First-principles data

TbPdTl (space group P-62m) was studied in r2SCAN, where its average Bader volume of Tb equals 17.7 Å³, its average Bader volume of Pd equals 23.2 Å³ and its average Bader volume of Tl equals 25.6 Å³. Within r2SCAN, Th7Ru3 (space group P63mc) is found to have an average Bader volume of Th of 27.7 Å³ and an average Bader volume of Ru of 25.6 Å³. LaYRh4 (space group F-43m) was studied in r2SCAN, where its average Bader volume of La equals 19.5 Å³, its average Bader volume of Y equals 14.7 Å³ and its average Bader volume of Rh equals 18.7 Å³. AcPd4Al (space group Cmmm) was studied in r2SCAN, where its average Bader volume of Ac equals 23.5 Å³, its average Bader volume of Pd equals 20.2 Å³ and its average Bader volume of Al equals 8.3 Å³. Within r2SCAN, Sr5Sn3 (space group I4/mcm) is found to have an average Bader volume of Sr of 24.7 Å³ and an average Bader volume of Sn of 60.4 Å³. La3AsS6 (space group Cmc21) was studied in r2SCAN+rVV10, where its average Bader volume of La equals 21.5 Å³, its average Bader volume of As equals 21.4 Å³ and its average Bader volume of S equals 30.8 Å³. Within r2SCAN, K3RhO3 (space group P-1) is found to have an average Bader volume of K of 20.4 Å³, an average Bader volume of Rh of 23.8 Å³ and an average Bader volume of O of 17.7 Å³. La2Ag2GeSi (space group P3m1) was studied in r2SCAN, where its average Bader volume of La equals 22.8 Å³, its average Bader volume of Ag equals 23.0 Å³, its average Bader volume of Ge equals 26.1 Å³ and its average Bader volume of Si equals 25.7 Å³.